First-principles data

Q: What does DFT (r2SCAN) give for Au2CrInO4 (space group C2/m) (remark: not the ground state)?
A: The net magnetic moment μ is 0.00 Bohr magnetons per atom.